Calculated properties

## L21 GaVCo2
vdW-DF-cx results
spin moment per Co atom: 0.92 μ_B
spin moment per V atom: 0.21 μ_B

## Cu2CoSnS4 (I-42m)
vdW-DF2 results
spin moment per Co atom: 2.06 μ_B

## CoCO3 (R-3c)
AM05 results
spin moment per Co atom: 2.49 μ_B

## inverse spinel Fe2CoO4 (Imma, No. 74)
r2SCAN0 results
spin moment per Co atom: 2.62 μ_B
spin moment per Fe atom: 4.08 μ_B

## cubic Co3O4
vdW-DF-cx results
spin moment per Co atom: 2.07 μ_B
lab value: ordered moment 3.26 μB (spinel, for Co, 4.2 K, Co2+ on tetrahedral A sites)

## Heusler TiCo2Si
HSE06+D3 results
spin moment per Co atom: 1.35 μ_B
spin moment per Ti atom: 0.31 μ_B

## tetragonal lanthanum cobalt germanide LaCoGe3 (I4mm, No. 107)
PBE+D3 results
spin moment per Co atom: 0.00 μ_B

## rocksalt CoO
PBE+D3 results
remark: D3 may have made this false
spin moment per Co atom: 2.38 μ_B
lab value: ordered moment 3.8 μB (rock salt, for Co)